formula; space group; method; polycrystalline transverse sound velocity [km s⁻¹]; θD^el [K]
Cu3Ni2RhCo; P21/m; PET-OMat-S (machine-learned potential); 2.774; 405.1
W2Ta12TiZr; Fm-3; PET-MAD-S 1.6 (machine-learned potential); 2.079; 263.6
Zr7TiCo2Ag6; I4mm; EAM (force field); 2.052; 258.3
Ga2ScYO6; P-3; MACE-MPA-0 (machine-learned potential); 3.896; 566.1
Sn3Ag2SiAs6; P1; DFT (PBEsol); 1.962; 221.6
AuPd2Co3Y6C3; C2/m; PET-OMat-S (machine-learned potential); 2.706; 343.6
IrCo3Ti4As4; P-43m; r2SCAN meta-GGA; 3.367; 452.0
Sc3Lu5C6; P1; HSE06 hybrid DFT; 2.502; 336.7